First-principles data

We ran DFT (PBEsol) on FeAu2Ga (Fm-3m) (remark: not the ground state) and found that its net magnetization is 0.8 μB/atom.
When In3N2As (I-4m2) is calculated with PET-OMAD-S (machine-learned potential), the modulus of rigidity (Hill average) is 29.28 GPa, the modulus of elasticity (Hill average) is 79.69 GPa, the elastic modulus C11 is 131.0 GPa, the elastic modulus C12 is 71.35 GPa, the elastic modulus C13 is 83.90 GPa and the elastic modulus C33 is 117.9 GPa.
We ran DFT (PBEsol) on the Ru-Al compound Ru4Al (I4/m) (remark: doubtful) and found that its density of states within about 0.2 eV of the Fermi energy is 1.216 states/eV per atom.
When In1 Mn1 O1 Se1 (P4/nmm) is calculated with BEEF-vdW, the cell volume per atom is 22 A^3/atom.